When a C atom (bonded to H and 2 C, and to Mg of the surface) of intact adsorbed hexafluoroacetylacetone (enol) on clean (100)-oriented MgO surface (coverage 0.71 per nm²) is calculated with PBEsol ΔSCF on r2SCAN+rVV10 geometries (remark: not checked against measurements; at best metastable, as a reacted form is lower; a bond of the surface opens), the C 1s binding energy minus that of C attached to H and 2 C in gas-phase hexafluoroacetylacetone is -3.13 eV.